With r2SCAN, we obtain for the (110) surface of Zn3(BO3)2 (P-1) (ending in ZnO over ZnO2) a surface energy σ of 0.5 J/m².

With r²SCAN with HSE06 band edges, we obtain for a vacancy on the O sublattice (VO) in dolomite (CaMg(CO3)2) a (-1/-2) charge transition level above the VBM of 7.11 eV and a (-1/-2) charge transition level below the CBM of 0.10 eV.

Calculations on a (0001) slab of hexagonal Ca5P3F (P63/mcm, no. 193) (top layer a half-occupied layer of Ca2F, then Ca3P3) with r2SCAN yield a surface energy σ of 0.7 J/m².

With r2SCAN, we obtain for a (10-10) slab of hexagonal PrAuSn intermetallic (P63/mmc, no. 194) (top layer a half-occupied layer of Pr, then AuSn) an E_vac − EF of 2.3 eV.

With r2SCAN, we obtain for the (110) surface of MnCo4Ge6 (I-42m) (ending in Ge over Co) an E_vac − EF of 4.3 eV.

Calculations on a K dopant on a Ba site (KBa) in rhombohedral barium tungsten oxide (Ba3W2O9) (R-3c, no. 167) (Δμ at the growth limit of lowest defect ΔHf) with r²SCAN with HSE06 band edges yield a ΔEf(q = +1) with the Fermi energy at the VBM of 1.16 eV, a ΔEf(q = 0) with the Fermi energy at the VBM of 1.46 eV and a ΔEf(q = -1) with the Fermi energy at the VBM of 2.66 eV.

Calculations on a complex of a vacancy on the N sublattice and a S dopant on a N site (VN–SN) in aluminum nitride (AlN) with r2SCAN (remark: S_N–v_N(+4) may not be converged) yield a binding energy (positive if bound) for S_N^{+1} + V_N^{+3} ⇌ (S_N–V_N)^{+4} of -1.23 eV.

Calculations on a (100) slab of L21 YPd2In (top layer 2 Pd, then YIn) with r2SCAN yield an E_vac − EF of 4.5 eV.

With r²SCAN with HSE06 band edges, we obtain for a vacancy on the O sublattice (VO) in huanzalaite (MgWO4) (Wyckoff site 4g, x = 0.28, y = 0.39, z = 0.06) (remark: further charges may be stable) a free-to-bound emission linewidth at 300 K (hole capture in charge state +1) of 0.69 eV.

Calculations on the (10-11) surface of Sn2TaNbS4 (P-6m2) (ending in Ta over S) with r2SCAN yield an E_vac − EF of 4.2 eV.

With r²SCAN+U, we obtain for a (001) slab of α-MnMoO4 (top layer O, then Mo and, on the other side, top layer 2 O, then Mn) an average surface energy of the two slab faces of 0.40 J/m² and an isotropic part of the mean tensile surface stress of 1.0 N/m.

With r²SCAN with HSE06 band edges, we obtain for Mg on Ga's site in Ga4AsP3 (P-43m) (in the growth that favours it most) an E_form (EF at midgap) of 0.46 eV.